DFT results

## NbS2, Te substituting for S in a sheet, 1 in 24
PBEsol results
unit-cell edge length a: 3.334 Å
thickness excluding van der Waals radii: 3.615 Å
avg. dopant–NN distance (3 neighbors): 2.776 Å
areal strain based on area per atom: 0.377 %

## Ge2Sb2Te5 (P-1), (110) surface, 10.1 Å film
LAK results
ionisation energy: 4.6 eV

## CsRbKCrF6 (F-43m, cubic), neutral Rb vacancy defect, 40-atom supercell, referenced to the pure elements
PBEsol results
E_form: 3.1 eV

## CuAgTl2Sn4P8 (C2, monoclinic)
PBE results
remark: doubtful: it includes the strain energy of another functional's geometry
E_mix (ref. CuTlSn2P4 and AgTlSn2P4, both I-4): 3.743 meV atom⁻¹

## (11-20) IrCuAl4 surface (R-3m, rhombohedral), d_slab = 8.3 Å
PBE results
DOS near EF (about ±0.2 eV): 0.455 states/eV per atom

## CdHg3SeTe3 (Cm, monoclinic)
SCAN results
remark: doubtful: it includes the strain energy of another functional's geometry
E_form: -0.3 eV atom⁻¹

## (100) GdNiSi surface (P4/nmm, tetragonal), d_slab = 6.0 Å
PBEsol results
net magnetic moment μ: 2.4 μB/atom

## Ga2AlP3 (Cc, monoclinic)
PBEsol+D3 results
E_form: -0.4 eV atom⁻¹